[PBEsol ΔSCF on r2SCAN+rVV10 geometries] Ir(111), with a quarter layer of O in fcc hollows (2×2), F atom (bonded to C; one of 3 alike) of intact adsorbed CF3COOH, coverage 0.98 per nm² (remark: not checked against measurements; at best metastable, as a reacted form is lower; a bond of the surface opens): F 1s core-electron binding energy shift (ΔCEBE) relative to F bound to C in an isolated CF3COOH molecule once the adsorbate-free substrate's work function is added = -1.73 eV
[r2SCAN ΔSCF on r2SCAN+rVV10 geometries] pristine ruthenium (0001) substrate, F atom (in F5Mo; bonded to Mo, and to Ru of the surface; F-Mo 2.11 Å, F-surface Ru 2.16 Å; one of 2 alike) of the adsorbed product of the step MoF6 → MoF5* + F*, at a coverage of 0.99/nm² (remark: not checked against measurements; the product may have lower forms): F 1s core-electron binding energy shift (ΔCEBE) relative to F bound to Mo in an isolated MoF6 molecule once the adsorbate-free substrate's work function is added = -4.77 eV, initial-state component of the F 1s binding energy shift with respect to F bound to Mo in gaseous MoF6, vacuum-referenced by adding the adsorbate-free surface's work function = -2.04 eV, final-state component ΔE_final of the F 1s shift from F bonded to Mo in MoF6 gas, after addition of the work function of the surface without adsorbate = -2.73 eV